Relaxed structures from a DFT study of these cases:
- methoxo(methyl)bis(methylcyclopentadienyl)hafnium adsorbed on amorphous Si2N2O with 1.7 NH2, 3.4 OH and 3.4 NH per nm²
- the reaction O-H* + Hf(MeCp)2Me(OMe) → O-Hf(MeCp)2Me* + MeOH (Hf(MeCp)2Me(OMe) = methoxo(methyl)bis(methylcyclopentadienyl)hafnium) on amorphous Si2N2O with 1.7 NH2, 3.4 OH and 3.4 NH per nm²
- the reaction O-H* + Hf(MeCp)2Me(OMe) → O-Hf(MeCp)2(OMe)* + CH4 (Hf(MeCp)2Me(OMe) = methoxo(methyl)bis(methylcyclopentadienyl)hafnium) on amorphous Si2N2O with 1.7 NH2, 3.4 OH and 3.4 NH per nm²
- the reaction N-H* + Hf(MeCp)2Me(OMe) → N-Hf(MeCp)2Me* + MeOH (Hf(MeCp)2Me(OMe) = methoxo(methyl)bis(methylcyclopentadienyl)hafnium) on amorphous Si2N2O with 1.7 NH2, 3.4 OH and 3.4 NH per nm²

They can include metastable forms and reference structures, such as a clean host or a free molecule. Learned potentials proposed many of the starting structures, and made any amorphous part.

A slab (H24N38O18Si35), relaxed in r2SCAN+rVV10 with the first 43 atoms held:
115
Lattice="10.922 0 0 0.0679 10.7905 0 0 0 35" pbc="T T F"
H 0.708 9.594 6
H 10.115 7.177 6.79
N 0.896 10.101 6.853
H 7.608 5.787 6.981
H 4.85 7.588 7.139
H 3.106 3.447 7.18
H 0.412 4.178 7.15
H 6.426 8.573 7.28
H 3.903 5.499 7.486
H 7.761 3.693 7.649
O 9.733 1.228 7.785
H 4.053 0.94 7.923
N 7.094 8.241 7.956
Si 10.594 10.637 7.956
N 2.712 3.195 8.079
Si 4.576 6.609 8.206
Si 7.427 6.565 8.23
Si 10.137 7.73 8.165
N 9.49 9.339 8.226
N 7.232 0.273 8.261
Si 1.631 9.395 8.302
H 3.095 9.39 8.338
N 7.762 3.068 8.436
Si 1.142 3.917 8.402
H 6.286 0.528 8.525
Si 8.35 1.5 8.583
N 0.922 7.84 8.628
Si 3.59 1.934 8.909
Si 7.85 9.495 8.861
N 6.018 6.035 9.082
N 8.939 6.819 9.06
N 0.775 10.541 9.269
N 3.588 7.161 9.469
O 0.424 2.97 9.571
N 1.164 5.246 9.554
Si 1.85 6.815 9.665
O 4.874 2.335 9.835
O 2.588 1.441 10.069
Si 8.107 3.356 10.133
N 8.503 1.684 10.304
N 9.365 4.446 10.44
Si 9.002 6.091 10.548
Si 0.161 4.258 10.594
Si 1.458 0.44 10.607
N 7.652 9.657 10.614
Si 6.162 5.466 10.729
N 6.686 3.828 10.954
Si 3.834 7.178 11.188
Si 7.765 0.536 11.254
Si 5.567 2.565 11.289
O 10.337 6.605 11.291
N 2.103 7.256 11.347
O 2.45 10.036 11.271
N 7.522 6.309 11.387
O 4.796 5.891 11.498
N 0.429 1.041 11.882
N 6.265 1.107 11.965
O 4.39 8.376 12.142
Si 1.805 8.781 12.066
N 0.133 9.107 12.067
O 4.595 3.361 12.297
N 0.418 4.018 12.323
Si 7.956 9.213 12.329
Si 10.422 7.64 12.55
N 8.798 10.731 12.536
Si 10.465 10.612 12.676
Si 0.829 2.415 12.866
Si 7.997 6.416 13.03
N 8.823 7.915 12.973
N 2.448 2.228 13.325
N 6.636 9.344 13.434
Si 5.926 0.19 13.458
Si 3.675 3.375 13.597
Si 10.744 5.073 13.707
N 0.362 6.742 13.702
N 2.308 8.682 13.718
Si 3.985 8.981 13.66
N 8.98 5.155 13.755
N 4.312 10.691 13.759
O 3.17 4.823 14.098
O 10.902 2.145 14.264
N 6.869 6.456 14.291
O 10.733 10.464 14.301
Si 3.243 1.132 14.416
O 6.608 1.042 14.686
Si 6.445 8.104 14.719
Si 1.373 7.674 14.775
N 4.358 2.432 14.884
O 6.732 3.768 14.945
Si 7.715 5.065 14.989
N 4.772 8.214 14.951
Si 0.332 0.872 15.228
N 0.602 4.574 15.155
Si 6.002 2.376 15.397
H 4.243 7.47 15.401
N 2.016 0.681 15.522
H 0.33 3.682 15.538
Si 2.244 5.013 15.461
H 10.782 9.094 15.518
N 2.348 6.68 15.781
O 0.493 8.471 15.9
O 7.337 8.52 16.025
H 2.289 10.766 16.221
H 3.335 3.372 16.428
H 7.763 7.779 16.471
N 8.312 5.294 16.565
H 9.546 0.862 16.652
O 10.503 0.952 16.658
O 2.822 4.147 16.709
H 9.286 5.554 16.653
H 2.207 6.918 16.756
N 6.273 2.18 17.07
H 8.057 4.635 17.285
H 6.215 1.244 17.442
H 5.877 2.839 17.724

A slab (H24N38O18Si35), relaxed in r2SCAN+rVV10 with the first 43 atoms held:
115
Lattice="10.922 0 0 0.0679 10.7905 0 0 0 35" pbc="T T F"
H 0.708 9.594 6
H 10.115 7.177 6.79
N 0.896 10.101 6.853
H 7.608 5.787 6.981
H 4.85 7.588 7.139
H 3.106 3.447 7.18
H 0.412 4.178 7.15
H 6.426 8.573 7.28
H 3.903 5.499 7.486
H 7.761 3.693 7.649
O 9.733 1.228 7.785
H 4.053 0.94 7.923
N 7.094 8.241 7.956
Si 10.594 10.637 7.956
N 2.712 3.195 8.079
Si 4.576 6.609 8.206
Si 7.427 6.565 8.23
Si 10.137 7.73 8.165
N 9.49 9.339 8.226
N 7.232 0.273 8.261
Si 1.631 9.395 8.302
H 3.095 9.39 8.338
N 7.762 3.068 8.436
Si 1.142 3.917 8.402
H 6.286 0.528 8.525
Si 8.35 1.5 8.583
N 0.922 7.84 8.628
Si 3.59 1.934 8.909
Si 7.85 9.495 8.861
N 6.018 6.035 9.082
N 8.939 6.819 9.06
N 0.775 10.541 9.269
N 3.588 7.161 9.469
O 0.424 2.97 9.571
N 1.164 5.246 9.554
Si 1.85 6.815 9.665
O 4.874 2.335 9.835
O 2.588 1.441 10.069
Si 8.107 3.356 10.133
N 8.503 1.684 10.304
N 9.365 4.446 10.44
Si 9.002 6.091 10.548
Si 0.161 4.258 10.594
Si 1.458 0.44 10.607
N 7.65 9.656 10.613
Si 6.16 5.464 10.727
N 6.685 3.827 10.954
Si 3.834 7.176 11.188
Si 7.762 0.536 11.251
Si 5.566 2.564 11.292
O 10.336 6.604 11.294
N 2.103 7.256 11.347
O 2.45 10.035 11.27
N 7.522 6.308 11.384
O 4.793 5.887 11.496
N 0.431 1.042 11.884
N 6.262 1.104 11.961
O 4.392 8.373 12.142
Si 1.805 8.781 12.066
N 0.133 9.106 12.063
O 4.604 3.356 12.315
N 0.42 4.018 12.325
Si 7.953 9.214 12.328
N 8.796 10.731 12.532
Si 10.42 7.642 12.55
Si 10.463 10.611 12.669
Si 0.831 2.415 12.871
Si 7.994 6.414 13.025
N 8.82 7.914 12.973
N 2.449 2.229 13.332
N 6.635 9.345 13.435
Si 5.927 0.194 13.459
Si 3.677 3.372 13.613
Si 10.75 5.079 13.707
N 0.365 6.747 13.701
N 2.31 8.685 13.717
Si 3.988 8.982 13.659
N 8.988 5.165 13.759
N 4.312 10.691 13.759
O 3.177 4.819 14.118
O 10.906 2.141 14.272
N 6.85 6.44 14.271
O 10.723 10.459 14.294
Si 3.241 1.128 14.42
O 6.604 1.056 14.679
Si 6.445 8.095 14.713
Si 1.375 7.678 14.774
N 4.355 2.425 14.901
O 6.809 3.733 14.944
Si 7.726 5.075 14.986
N 4.774 8.217 14.954
Si 0.328 0.858 15.226
N 0.599 4.579 15.158
Si 5.996 2.391 15.402
H 4.246 7.473 15.403
N 2.011 0.667 15.521
H 0.339 3.674 15.521
Si 2.241 5.015 15.474
H 10.775 9.087 15.505
N 2.346 6.684 15.781
O 0.495 8.479 15.896
O 7.353 8.478 16.018
H 2.276 10.723 16.191
H 7.827 7.725 16.396
H 3.41 3.452 16.513
N 8.334 5.382 16.546
H 9.551 0.643 16.621
O 10.474 0.914 16.646
O 2.784 4.156 16.737
H 9.333 5.489 16.658
H 2.214 6.926 16.757
N 6.109 2.347 17.103
H 7.901 4.997 17.37
H 7.013 2.501 17.526
H 5.628 1.614 17.603

A slab (C13H40HfN38O18Si35), relaxed in r2SCAN+rVV10 with the first 43 atoms held:
145
Lattice="10.922 0 0 0.0679 10.7905 0 0 0 35" pbc="T T F"
H 0.708 9.594 6
H 10.115 7.177 6.79
N 0.896 10.101 6.853
H 7.608 5.787 6.981
H 4.85 7.588 7.139
H 3.106 3.447 7.18
H 0.412 4.178 7.15
H 6.426 8.573 7.28
H 3.903 5.499 7.486
H 7.761 3.693 7.649
O 9.733 1.228 7.785
H 4.053 0.94 7.923
N 7.094 8.241 7.956
Si 10.594 10.637 7.956
N 2.712 3.195 8.079
Si 4.576 6.609 8.206
Si 7.427 6.565 8.23
Si 10.137 7.73 8.165
N 9.49 9.339 8.226
N 7.232 0.273 8.261
Si 1.631 9.395 8.302
H 3.095 9.39 8.338
N 7.762 3.068 8.436
Si 1.142 3.917 8.402
H 6.286 0.528 8.525
Si 8.35 1.5 8.583
N 0.922 7.84 8.628
Si 3.59 1.934 8.909
Si 7.85 9.495 8.861
N 6.018 6.035 9.082
N 8.939 6.819 9.06
N 0.775 10.541 9.269
N 3.588 7.161 9.469
O 0.424 2.97 9.571
N 1.164 5.246 9.554
Si 1.85 6.815 9.665
O 4.874 2.335 9.835
O 2.588 1.441 10.069
Si 8.107 3.356 10.133
N 8.503 1.684 10.304
N 9.365 4.446 10.44
Si 9.002 6.091 10.548
Si 0.161 4.258 10.594
Si 1.454 0.443 10.612
N 7.657 9.657 10.616
Si 6.161 5.467 10.726
N 6.689 3.831 10.951
Si 3.834 7.181 11.187
Si 7.773 0.535 11.256
Si 5.573 2.567 11.285
O 10.337 6.611 11.287
N 2.102 7.259 11.347
O 2.444 10.037 11.275
N 7.521 6.309 11.382
O 4.796 5.895 11.497
N 0.429 1.037 11.9
N 6.275 1.113 11.962
O 4.393 8.377 12.14
Si 1.803 8.782 12.071
N 0.132 9.11 12.095
O 4.607 3.382 12.285
N 0.404 4.011 12.328
Si 7.959 9.213 12.332
N 8.8 10.729 12.541
Si 10.416 7.639 12.552
Si 10.465 10.615 12.71
Si 0.83 2.411 12.879
Si 7.983 6.411 13.027
N 8.818 7.908 12.976
N 2.461 2.249 13.294
N 6.642 9.347 13.438
Si 5.943 0.197 13.454
Si 3.678 3.4 13.577
Si 10.732 5.072 13.702
N 0.361 6.732 13.692
N 2.314 8.676 13.721
Si 3.991 8.99 13.654
N 4.328 10.698 13.729
N 8.967 5.157 13.764
O 3.164 4.841 14.092
O 0.017 2.139 14.302
N 6.839 6.451 14.271
O 10.719 10.479 14.339
Si 3.266 1.146 14.37
O 6.613 1.062 14.678
Si 6.443 8.105 14.72
Si 1.367 7.665 14.761
N 4.364 2.457 14.857
Si 7.711 5.099 15.011
N 4.77 8.233 14.956
O 6.76 3.777 15.052
N 0.588 4.572 15.153
Si 0.36 0.863 15.28
Si 5.993 2.374 15.411
H 0.375 3.621 15.42
H 4.242 7.49 15.408
N 2.066 0.654 15.464
Si 2.23 5.01 15.452
H 10.766 9.103 15.464
N 2.326 6.674 15.791
O 0.446 8.453 15.862
O 7.338 8.481 16.03
H 2.381 10.722 16.129
H 3.351 3.368 16.359
H 7.758 7.719 16.453
N 8.331 5.469 16.555
H 9.32 5.685 16.593
O 10.626 0.939 16.727
O 2.799 4.105 16.682
H 2.171 6.907 16.766
N 6.143 2.103 17.087
H 6.167 1.146 17.406
H 8.075 4.916 17.359
H 10.71 3.767 17.48
H 1.63 9.458 17.481
H 5.68 2.7 17.755
H 8.24 2.784 17.956
H 9.002 9.532 18.212
H 7.951 0.183 18.363
H 2.766 0.929 18.414
C 10.348 3.37 18.416
H 10.661 7.811 18.352
C 1.527 9.902 18.459
Hf 10.608 0.898 18.716
C 9.049 2.877 18.67
C 8.842 10.422 18.828
C 2.075 0.292 18.95
C 10.878 8.077 19.388
C 0.682 9.377 19.458
C 0.202 3.179 19.578
H 1.243 3.445 19.689
H 0.573 7.281 19.816
H 8.51 10.088 19.815
H 9.94 8.102 19.943
C 8.998 2.416 20.013
H 7.088 1.439 20.074
C 1.618 0.487 20.273
C 10.286 2.593 20.564
C 0.762 10.254 20.573
C 7.782 1.949 20.741
H 1.898 1.3 20.924
H 7.258 2.802 21.181
H 0.218 10.138 21.5
H 8.037 1.264 21.551
H 10.573 2.336 21.574

A slab (H24N38O18Si35), relaxed in r2SCAN+rVV10 with the first 43 atoms held:
115
Lattice="10.922 0 0 0.0679 10.7905 0 0 0 35" pbc="T T F"
H 0.708 9.594 6
H 10.115 7.177 6.79
N 0.896 10.101 6.853
H 7.608 5.787 6.981
H 4.85 7.588 7.139
H 3.106 3.447 7.18
H 0.412 4.178 7.15
H 6.426 8.573 7.28
H 3.903 5.499 7.486
H 7.761 3.693 7.649
O 9.733 1.228 7.785
H 4.053 0.94 7.923
N 7.094 8.241 7.956
Si 10.594 10.637 7.956
N 2.712 3.195 8.079
Si 4.576 6.609 8.206
Si 7.427 6.565 8.23
Si 10.137 7.73 8.165
N 9.49 9.339 8.226
N 7.232 0.273 8.261
Si 1.631 9.395 8.302
H 3.095 9.39 8.338
N 7.762 3.068 8.436
Si 1.142 3.917 8.402
H 6.286 0.528 8.525
Si 8.35 1.5 8.583
N 0.922 7.84 8.628
Si 3.59 1.934 8.909
Si 7.85 9.495 8.861
N 6.018 6.035 9.082
N 8.939 6.819 9.06
N 0.775 10.541 9.269
N 3.588 7.161 9.469
O 0.424 2.97 9.571
N 1.164 5.246 9.554
Si 1.85 6.815 9.665
O 4.874 2.335 9.835
O 2.588 1.441 10.069
Si 8.107 3.356 10.133
N 8.503 1.684 10.304
N 9.365 4.446 10.44
Si 9.002 6.091 10.548
Si 0.161 4.258 10.594
Si 1.458 0.439 10.609
N 7.653 9.66 10.609
Si 6.163 5.467 10.729
N 6.687 3.829 10.953
Si 3.831 7.171 11.188
Si 7.767 0.538 11.257
Si 5.567 2.568 11.288
O 10.336 6.609 11.291
N 2.101 7.254 11.347
O 2.449 10.032 11.269
N 7.524 6.308 11.392
O 4.795 5.887 11.497
N 0.433 1.039 11.889
N 6.268 1.113 11.973
O 4.387 8.366 12.143
Si 1.805 8.778 12.068
N 0.134 9.108 12.077
O 4.591 3.363 12.291
N 0.418 4.021 12.322
Si 7.958 9.207 12.314
N 8.797 10.726 12.537
Si 10.424 7.639 12.555
Si 10.465 10.613 12.684
Si 0.831 2.421 12.867
Si 8.008 6.411 13.036
N 8.824 7.915 12.973
N 2.449 2.234 13.331
Si 5.913 0.172 13.441
N 6.624 9.33 13.4
Si 3.684 3.372 13.601
Si 10.741 5.072 13.72
N 0.362 6.741 13.707
N 2.307 8.674 13.719
Si 3.981 8.972 13.658
N 4.301 10.68 13.741
N 8.981 5.154 13.766
O 3.196 4.821 14.11
O 10.899 2.148 14.26
N 6.868 6.455 14.292
O 10.712 10.471 14.315
Si 3.244 1.126 14.406
O 6.591 0.963 14.721
Si 6.444 8.098 14.692
O 6.804 3.688 14.804
Si 1.375 7.668 14.781
N 4.381 2.41 14.869
Si 7.682 5.053 14.984
N 4.776 8.217 14.955
N 0.625 4.563 15.145
Si 0.334 0.881 15.227
Si 6.033 2.363 15.359
H 4.251 7.471 15.408
N 2.017 0.665 15.51
Si 2.257 5.009 15.465
H 10.784 9.084 15.528
H 0.333 3.698 15.57
N 2.358 6.678 15.783
O 0.517 8.484 15.908
O 7.398 8.477 15.972
H 7.456 9.418 16.16
H 2.278 10.707 16.167
H 3.368 3.386 16.455
N 8.05 5.225 16.622
O 10.515 0.996 16.663
H 9.555 1.052 16.655
O 2.826 4.146 16.718
H 2.208 6.91 16.759
H 8.512 6.069 16.928
N 6.364 2.294 17.033
H 8.34 4.424 17.162
H 6.034 1.501 17.565
H 6.232 3.141 17.568

A slab (C13H40HfN38O19Si35), relaxed in r2SCAN+rVV10 with the first 43 atoms held:
146
Lattice="10.922 0 0 0.0679 10.7905 0 0 0 35" pbc="T T F"
H 0.708 9.594 6
H 10.115 7.177 6.79
N 0.896 10.101 6.853
H 7.608 5.787 6.981
H 4.85 7.588 7.139
H 3.106 3.447 7.18
H 0.412 4.178 7.15
H 6.426 8.573 7.28
H 3.903 5.499 7.486
H 7.761 3.693 7.649
O 9.733 1.228 7.785
H 4.053 0.94 7.923
N 7.094 8.241 7.956
Si 10.594 10.637 7.956
N 2.712 3.195 8.079
Si 4.576 6.609 8.206
Si 7.427 6.565 8.23
Si 10.137 7.73 8.165
N 9.49 9.339 8.226
N 7.232 0.273 8.261
Si 1.631 9.395 8.302
H 3.095 9.39 8.338
N 7.762 3.068 8.436
Si 1.142 3.917 8.402
H 6.286 0.528 8.525
Si 8.35 1.5 8.583
N 0.922 7.84 8.628
Si 3.59 1.934 8.909
Si 7.85 9.495 8.861
N 6.018 6.035 9.082
N 8.939 6.819 9.06
N 0.775 10.541 9.269
N 3.588 7.161 9.469
O 0.424 2.97 9.571
N 1.164 5.246 9.554
Si 1.85 6.815 9.665
O 4.874 2.335 9.835
O 2.588 1.441 10.069
Si 8.107 3.356 10.133
N 8.503 1.684 10.304
N 9.365 4.446 10.44
Si 9.002 6.091 10.548
Si 0.161 4.258 10.594
Si 1.45 0.447 10.614
N 7.659 9.663 10.613
Si 6.165 5.47 10.729
N 6.691 3.834 10.95
Si 3.834 7.177 11.186
Si 7.776 0.541 11.262
Si 5.574 2.573 11.279
O 10.336 6.613 11.285
N 2.102 7.258 11.344
O 2.443 10.037 11.271
N 7.526 6.308 11.393
O 4.799 5.895 11.496
N 0.424 1.035 11.907
N 6.282 1.128 11.971
O 4.397 8.369 12.139
Si 1.802 8.781 12.065
N 0.133 9.108 12.096
O 4.585 3.389 12.248
N 0.384 4.007 12.335
Si 7.964 9.211 12.317
N 8.8 10.727 12.546
Si 10.42 7.635 12.555
Si 10.467 10.611 12.714
Si 0.809 2.412 12.896
Si 7.996 6.412 13.041
N 8.821 7.913 12.977
N 2.446 2.249 13.285
Si 5.928 0.197 13.441
N 6.632 9.351 13.404
Si 3.669 3.397 13.547
Si 3.988 8.989 13.647
Si 10.725 5.069 13.725
N 0.366 6.726 13.691
N 2.317 8.67 13.71
N 4.316 10.695 13.701
N 8.963 5.171 13.807
O 3.177 4.848 14.052
Si 3.262 1.145 14.346
O 10.931 2.123 14.329
N 6.836 6.478 14.277
O 10.715 10.473 14.345
O 6.579 1 14.724
Si 6.441 8.128 14.689
N 4.382 2.444 14.801
Si 1.379 7.657 14.752
O 6.863 3.703 14.954
Si 7.664 5.123 15.039
N 4.775 8.254 14.964
N 0.627 4.559 15.144
Si 0.373 0.843 15.302
Si 6 2.386 15.38
Si 2.265 5.012 15.426
H 4.255 7.498 15.407
H 10.828 9.132 15.416
N 2.08 0.655 15.456
H 0.386 3.646 15.498
N 2.352 6.675 15.773
O 0.478 8.469 15.844
O 7.402 8.516 15.967
H 7.602 9.455 16.039
H 2.408 10.778 16.171
H 3.422 3.388 16.347
O 2.887 4.142 16.648
N 7.965 5.507 16.653
H 2.175 6.885 16.75
O 10.669 0.828 16.766
H 8.231 6.462 16.852
N 6.095 2.28 17.074
H 9.186 3.053 17.109
H 8.314 4.859 17.341
H 2.384 9.101 17.314
H 5.491 1.645 17.575
H 6.249 3.12 17.611
H 10.874 5.099 17.609
H 10.702 8.856 17.857
C 9.311 2.921 18.174
H 3.272 10.322 18.249
C 2.634 9.437 18.321
H 7.847 1.297 18.589
H 1.259 4.415 18.565
C 0.213 4.724 18.6
O 1.743 1.935 18.712
H 3.49 2.993 18.732
Hf 10.926 1.088 18.754
H 3.23 8.648 18.79
C 0.067 9.35 18.772
C 8.624 1.949 18.954
C 10.241 3.595 18.992
C 1.394 9.715 19.108
H 0.121 5.547 19.314
C 2.872 2.378 19.392
H 3.475 1.533 19.757
H 9.057 9.644 19.84
C 10.128 9.78 19.808
C 9.136 2.025 20.264
H 2.6 2.99 20.263
C 10.161 3 20.28
C 1.343 10.362 20.37
C 10.927 10.397 20.805
H 2.19 10.773 20.899
H 8.808 1.434 21.104
H 10.75 3.291 21.139
H 10.514 0.029 21.735

A slab (C13H40HfN38O19Si35), relaxed in r2SCAN+rVV10 with the first 43 atoms held:
146
Lattice="10.922 0 0 0.0679 10.7905 0 0 0 35" pbc="T T F"
H 0.708 9.594 6
H 10.115 7.177 6.79
N 0.896 10.101 6.853
H 7.608 5.787 6.981
H 4.85 7.588 7.139
H 3.106 3.447 7.18
H 0.412 4.178 7.15
H 6.426 8.573 7.28
H 3.903 5.499 7.486
H 7.761 3.693 7.649
O 9.733 1.228 7.785
H 4.053 0.94 7.923
N 7.094 8.241 7.956
Si 10.594 10.637 7.956
N 2.712 3.195 8.079
Si 4.576 6.609 8.206
Si 7.427 6.565 8.23
Si 10.137 7.73 8.165
N 9.49 9.339 8.226
N 7.232 0.273 8.261
Si 1.631 9.395 8.302
H 3.095 9.39 8.338
N 7.762 3.068 8.436
Si 1.142 3.917 8.402
H 6.286 0.528 8.525
Si 8.35 1.5 8.583
N 0.922 7.84 8.628
Si 3.59 1.934 8.909
Si 7.85 9.495 8.861
N 6.018 6.035 9.082
N 8.939 6.819 9.06
N 0.775 10.541 9.269
N 3.588 7.161 9.469
O 0.424 2.97 9.571
N 1.164 5.246 9.554
Si 1.85 6.815 9.665
O 4.874 2.335 9.835
O 2.588 1.441 10.069
Si 8.107 3.356 10.133
N 8.503 1.684 10.304
N 9.365 4.446 10.44
Si 9.002 6.091 10.548
Si 0.161 4.258 10.594
Si 1.455 0.443 10.61
N 7.653 9.663 10.61
Si 6.164 5.468 10.729
N 6.689 3.831 10.952
Si 3.833 7.173 11.188
Si 7.77 0.54 11.259
Si 5.571 2.57 11.283
O 10.334 6.606 11.296
N 2.101 7.252 11.346
O 2.446 10.034 11.268
N 7.525 6.307 11.392
O 4.796 5.889 11.496
N 0.427 1.039 11.891
N 6.274 1.122 11.974
O 4.392 8.368 12.141
Si 1.802 8.777 12.061
N 0.132 9.103 12.073
O 4.586 3.367 12.272
N 0.395 4.015 12.332
Si 7.958 9.211 12.314
N 8.799 10.727 12.538
Si 10.419 7.638 12.558
Si 10.467 10.609 12.686
Si 0.81 2.414 12.882
Si 7.999 6.414 13.039
N 8.819 7.917 12.976
N 2.438 2.242 13.319
Si 5.913 0.19 13.444
N 6.622 9.348 13.396
Si 3.673 3.379 13.574
Si 10.728 5.073 13.73
N 0.359 6.737 13.709
N 2.312 8.671 13.709
Si 3.982 8.985 13.651
N 4.3 10.694 13.727
N 8.964 5.17 13.805
O 3.192 4.835 14.073
O 10.894 2.133 14.288
N 6.835 6.474 14.27
O 10.728 10.459 14.309
Si 3.235 1.133 14.394
O 6.577 0.982 14.73
Si 6.438 8.121 14.682
Si 1.386 7.665 14.767
N 4.37 2.43 14.851
O 6.808 3.703 14.869
Si 7.644 5.098 15.014
N 4.773 8.243 14.961
N 0.631 4.555 15.148
Si 0.313 0.859 15.268
Si 6.013 2.374 15.374
Si 2.267 5.01 15.436
H 4.254 7.486 15.403
H 10.879 9.158 15.442
N 2.021 0.672 15.497
H 0.408 3.622 15.458
N 2.358 6.672 15.777
O 0.524 8.498 15.875
O 7.408 8.517 15.948
H 7.637 9.451 15.988
H 2.298 10.765 16.203
H 3.445 3.393 16.322
N 7.917 5.399 16.65
O 10.483 0.873 16.664
O 2.886 4.121 16.655
H 2.202 6.898 16.753
H 8.259 6.312 16.918
N 6.235 2.296 17.07
H 9.842 3.458 17.156
H 8.197 4.687 17.304
H 9.713 8.895 17.355
H 5.847 1.5 17.556
H 6.021 3.141 17.584
H 3.503 0.07 18.158
C 10.098 3.257 18.184
H 1.385 3.525 18.174
H 7.751 10.554 18.172
C 9.628 9.354 18.326
H 3.053 1.777 18.368
H 1.318 8.38 18.366
Hf 10.617 0.859 18.667
C 0.484 3.272 18.715
O 1.58 0.382 18.79
C 2.917 0.766 18.776
C 8.595 10.224 18.76
H 8.147 2.68 19.083
C 9.211 2.83 19.195
C 0.85 8.332 19.349
C 10.551 9.187 19.379
H 0.593 7.288 19.553
H 3.342 0.739 19.787
C 0.415 2.88 20.077
H 1.577 8.658 20.093
C 8.875 10.597 20.089
C 9.984 2.601 20.368
H 2.501 3.009 20.539
C 10.099 9.986 20.463
H 8.206 0.456 20.704
C 1.554 2.82 21.042
H 9.606 2.286 21.329
H 10.594 10.082 21.42
H 1.622 1.849 21.538
H 1.434 3.577 21.821

A slab (H24N38O18Si35), relaxed in r2SCAN+rVV10 with the first 43 atoms held:
115
Lattice="10.922 0 0 0.0679 10.7905 0 0 0 35" pbc="T T F"
H 0.708 9.594 6
H 10.115 7.177 6.79
N 0.896 10.101 6.853
H 7.608 5.787 6.981
H 4.85 7.588 7.139
H 3.106 3.447 7.18
H 0.412 4.178 7.15
H 6.426 8.573 7.28
H 3.903 5.499 7.486
H 7.761 3.693 7.649
O 9.733 1.228 7.785
H 4.053 0.94 7.923
N 7.094 8.241 7.956
Si 10.594 10.637 7.956
N 2.712 3.195 8.079
Si 4.576 6.609 8.206
Si 7.427 6.565 8.23
Si 10.137 7.73 8.165
N 9.49 9.339 8.226
N 7.232 0.273 8.261
Si 1.631 9.395 8.302
H 3.095 9.39 8.338
N 7.762 3.068 8.436
Si 1.142 3.917 8.402
H 6.286 0.528 8.525
Si 8.35 1.5 8.583
N 0.922 7.84 8.628
Si 3.59 1.934 8.909
Si 7.85 9.495 8.861
N 6.018 6.035 9.082
N 8.939 6.819 9.06
N 0.775 10.541 9.269
N 3.588 7.161 9.469
O 0.424 2.97 9.571
N 1.164 5.246 9.554
Si 1.85 6.815 9.665
O 4.874 2.335 9.835
O 2.588 1.441 10.069
Si 8.107 3.356 10.133
N 8.503 1.684 10.304
N 9.365 4.446 10.44
Si 9.002 6.091 10.548
Si 0.161 4.258 10.594
Si 1.459 0.438 10.608
N 7.656 9.655 10.61
Si 6.165 5.468 10.731
N 6.687 3.829 10.954
Si 3.833 7.173 11.189
Si 7.765 0.535 11.253
Si 5.568 2.565 11.289
O 10.336 6.615 11.285
N 2.102 7.257 11.347
O 2.452 10.035 11.271
N 7.525 6.313 11.396
O 4.796 5.889 11.499
N 0.432 1.038 11.887
N 6.263 1.103 11.96
O 4.386 8.366 12.148
Si 1.812 8.781 12.072
N 0.141 9.11 12.091
O 4.595 3.358 12.298
N 0.424 4.019 12.317
Si 7.959 9.205 12.317
N 8.797 10.725 12.533
Si 10.432 7.636 12.553
Si 10.464 10.616 12.684
Si 0.834 2.42 12.861
Si 8.011 6.416 13.041
N 8.835 7.919 12.986
N 2.451 2.226 13.326
Si 5.923 0.173 13.445
N 6.628 9.326 13.406
Si 3.681 3.369 13.603
Si 10.746 5.064 13.712
N 0.373 6.728 13.695
N 2.313 8.673 13.724
Si 3.989 8.97 13.668
N 8.986 5.152 13.756
N 4.309 10.679 13.756
O 3.184 4.817 14.111
O 10.894 2.159 14.251
N 6.901 6.469 14.319
O 10.704 10.49 14.323
Si 3.244 1.124 14.413
O 6.612 1.008 14.68
Si 6.445 8.111 14.723
O 6.734 3.732 14.801
Si 1.376 7.659 14.774
N 4.365 2.414 14.883
Si 7.701 5.034 14.981
N 4.777 8.21 14.966
N 0.618 4.562 15.147
Si 0.327 0.906 15.231
Si 6.024 2.37 15.351
H 4.254 7.458 15.411
H 10.885 9.183 15.414
N 2.008 0.68 15.516
Si 2.25 5.003 15.47
H 0.302 3.718 15.596
N 2.344 6.672 15.789
O 0.471 8.484 15.858
H 8.216 8.505 16.031
O 7.259 8.585 16.062
H 2.271 10.758 16.21
H 3.344 3.369 16.447
N 8.176 5.07 16.597
H 9.543 1.012 16.658
O 10.505 1.016 16.664
O 2.823 4.141 16.721
H 2.218 6.916 16.765
H 8.911 5.676 16.925
N 6.37 2.252 17.021
H 8.101 4.226 17.145
H 6.271 1.343 17.449
H 6.019 2.965 17.644
